Calculated properties

* Ti6RuPd (space group Pm-3, No. 200): r²SCAN (remark: without LO-TO splitting) highest Γ-point phonon frequency 301 cm-1
* SrPdNiAl5 (space group Imm2, No. 44): PET-OMat-S (machine-learned potential) VRH shear modulus G 42.05 GPa, isotropic Young's modulus in the Voigt–Reuss–Hill (VRH) scheme 106.1 GPa, Poisson's ratio (Hill) 0.262, longitudinal acoustic velocity (polycrystalline average) 5.465 km/s, transverse acoustic velocity vT in polycrystalline form 3.105 km/s, Debye characteristic temperature from elastic data 388.9 K
* Pt4Cu3Al (space group I4/mmm, No. 139), (001) plane strained biaxially by -2%: r²SCAN cell parameter a 3.904 Å, c-axis lattice parameter 14.19 Å, mass density 15.33 g cm⁻³, average nearest-neighbor distance 2.626 Å, shortest Cu–neighbor distance in the first coordination shell 2.620 Å, distance from Cu to its farthest first-shell neighbor 2.760 Å
* In3Bi3Se7S (space group R3m), +2.25% biaxial strain in the (11-20) plane: LAK DOS within ~0.4 eV of EF 0.241 states/eV per atom